Computed values

RPBE//rev-vdW-DF2 run on loss of one Cl atom from adsorbed MoOCl3 to the Mo(110) surface, leaving MoOCl2* and Cl*, at a hydrogen precoverage of 10.7 atoms per nm², slab area 1.12 × 10⁻¹⁴ cm² per cell (remark: it may split as it lands; the barrier may be too low, as DFT didn't follow the whole path) finished: reaction barrier measured from the adsorbed reactant = 0.11 eV
rev-vdW-DF2 run on the reaction Ir(Me-amd)(CO)2* → Ir(CH3NC(CH3)NCH2)(CO)2* + H* on Ir(111) precovered with 5.0 C2H5 per nm², 1.61 nm² cell, Me-amd: N,N'-dimethylacetamidinate (remark: this method missed its lab check on clean surfaces' barriers) finished: reaction barrier measured from the adsorbed reactant = 0.95 eV, Ea,app (from the gas-phase reactant) = -0.37 eV, ΔETS relative to the clean surface (gas-phase reference for both) = 2.55 eV
RPBE//rev-vdW-DF2 run on reaction SiH2I2* → SiHI2* + H* on Si-terminated CoSi2(111) precovered with 3.4 acac per nm², 1.49 nm² cell, acac: acetylacetonate (remark: the surface itself rearranges; the layer rearranges into a lower form than its reference; the layer has a lower arrangement that the search missed; counts from the reactant's rearranged layer; the top may be too high, as its layer is in a higher form than the reactant's; the reactant is unbound in this method, so this means little) finished: reaction barrier measured from the adsorbed reactant = 2.22 eV
rev-vdW-DF2 run on reaction Pt(CH3)2(CO)2* → Pt(CH3)2(CO)* + CO* on Si-terminated PtSi(011) (axes b < a < c) precovered with 3.8 N(CH3)2 per nm², slab area 1.58 × 10⁻¹⁴ cm² per cell (remark: this method missed its lab check on clean surfaces' barriers) finished: reaction barrier measured from the adsorbed reactant = 0.50 eV, Ea,app (from the gas-phase reactant) = -0.23 eV, ΔETS relative to the clean surface (gas-phase reference for both) = 0.59 eV
r2SCAN+rVV10//rev-vdW-DF2 run on CF2C(O)CHC(CF)O* → CC(O)CHC(CF2)O* + F*, Al/Cu-terminated η2-CuAl(001), axes b < c < a (remark: the same calculation in rev-vdW-DF2 missed its lab check) finished: reaction barrier measured from the adsorbed reactant = 0.40 eV
optB88-vdW//rev-vdW-DF2 run on Nb(CH3)3Cl2* dissociation into Nb(CH3)3Cl* and Cl* on Si-terminated NbSi2(10-12) with 5.2 preadsorbed I atoms per nm², slab area 1.53 × 10⁻¹⁴ cm² per cell (remark: the same calculation in rev-vdW-DF2 missed its lab check on clean surfaces' barriers; the surface itself rearranges; the layer rearranges into a higher form than its reference, and a lower one may exist) finished: reaction barrier measured from the adsorbed reactant = 2.12 eV, Ea,app (from the gas-phase reactant) = 1.30 eV
optB88-vdW//rev-vdW-DF2 run on the reaction HCHO* → CH2* + O* on Ru(0001) precovered with 1.9 (Cp) per nm², 1.59 nm² cell (remark: the same calculation in rev-vdW-DF2 missed its lab check on clean surfaces' barriers) finished: reaction barrier measured from the adsorbed reactant = 0.81 eV, ETS − E(separately adsorbed products) = 1.80 eV
optB88-vdW//rev-vdW-DF2 run on the reaction CH3CHCH* → CH2CHCH* + H* on Ni/Si-terminated NiSi(010) (axes b < a < c) (remark: the same calculation in rev-vdW-DF2 missed its lab check) finished: reaction barrier measured from the adsorbed reactant = 0.96 eV